Calculated properties

vdW-DF-cx gives HfLi3AuHg (space group P3m1) (remark: doubtful: it includes the strain energy of another functional's geometry) a formation energy of -0.25 eV per atom. rMS-RPBEl gives a Ta_Zr center in Hf2ZrRhAu2Al3 (space group Amm2) (1 in 4) a density of states within about 0.4 eV of the Fermi level of 0.499 states/eV per atom. r²SCAN gives the TaCoCuAl(110) surface (space group F-43m) (8.4 Å film) a surface energy of 2.30 J/m². HSE gives a Va_Cu (q = 0) center in AuCu4 (space group C2/m) (30-atom cell, Au-rich) (remark: doubtful: it includes the strain energy of another functional's geometry) a formation energy of 0.81 eV. r²SCAN predicts that a Va_Hf (q = 0) center (14-fold site) in Hf6FeGe2 (space group P31m) (27-atom cell, from the pure elements) has a formation energy of 2.67 eV. HSE predicts that the Nb2Ti3C5(110) surface (space group C2/m) (8.7 Å film) (remark: doubtful: it includes the strain energy of another functional's geometry) has a surface energy of 3.77 J/m². GGA-PBEsol gives the (10-10) surface of delafossite CuGaO2 (space group R-3m) (6.0 Å film) a surface energy of 1.68 J/m². PET-OMAD-S (machine-learned potential) gives a Se_i (q = 0) center in Y5SiSe4 (space group I4/m) (30-atom cell, from the pure elements) a formation energy of 2.11 eV. HSE predicts that the Mn2Hg5(100) surface (space group P4/mbm) (9.7 Å film) has a calculated band gap of 0.00 eV. HSE gives RuFeP4 (space group P2/m) (remark: doubtful: it includes the strain energy of another functional's geometry) a formation energy of -0.54 eV per atom. HSE gives the Li2HgSiSe4(100) surface (space group I-42m) (5.7 Å film) an electron affinity of 3.75 eV. HSE06+D3(BJ) gives VPtSSe3 (space group Cm) a net magnetic moment of 0.17 μB per atom.